DFT results

We ran r2SCAN on La₂Hf₂Ta₂N₅ (R3m) and found that its enthalpy of formation is -1.5 eV atom⁻¹.
We ran PBE+D3 on Si2N2H3Cl13 (P1) and found that its net magnetic moment μ is 0.0 Bohr magnetons per atom.
When Zr₃Zn (Pm-3m) is calculated with LDA, the net magnetic moment μ is 0.0 Bohr magnetons per atom.
We ran r²SCAN+U on K₃MoAsF₅ (P-1) and found that its enthalpy of formation is -2.5 eV atom⁻¹.
We ran r2SCAN on Nb₅CoAuGa (Fmmm) and found that its density ρ is 9.83 g/cm3, its decomposition energy (negative if stable) is 47 meV/atom, its cohesion energy is 5.58 eV atom⁻¹ and its density of states at the Fermi level is 0.92 per eV per atom.
We ran r2SCAN on Ba₂ThTiO₆ (Fm-3m) and found that its net magnetic moment μ is 0.0 Bohr magnetons per atom.
We ran r²SCANh on CuAlPN3 (P21) and found that its calculated direct gap Eg^dir is 3.47 eV, its density ρ is 4.51 g/cm3 and its decomposition energy (negative if stable) is 43 meV/atom.
When vacancy-ordered double perovskite K2PdCl6 (Fm-3m) is calculated with an optimally tuned hybrid with spin-orbit coupling, the calculated Eg is 3.3 eV.
When WBeB (Pnma) is calculated with PBE, the cell volume per atom is 10 Å^3/atom.
We ran DD-r²SCANH with spin-orbit coupling on CuAlO₂ (I-4m2) and found that its calculated Eg is 4.0 eV.
We ran r2SCAN on KNiO2 (C2/c) and found that its enthalpy of formation is -1.3 eV atom⁻¹.
We ran HSE06 on Li₃CuS₂ (Pn-3m) and found that its calculated Eg is 2.7 eV.
We ran r²SCAN+rVV10 on Hg₂Au₄S₃ (Ibam) and found that its net magnetic moment μ is 0.0 Bohr magnetons per atom.
We ran r²SCAN+rVV10 on CaLa₂Si₂ (P4/mbm) and found that its decomposition energy (negative if stable) is -55 meV/atom and its density of states at the Fermi level is 0.35 per eV per atom.
When BaPb₂F₆ (I4/mmm) is calculated with HSEsol, the enthalpy of formation is -2.9 eV atom⁻¹.
When KScSnO₄ (Pm) is calculated with r2SCAN, the enthalpy of formation is -2.5 eV atom⁻¹.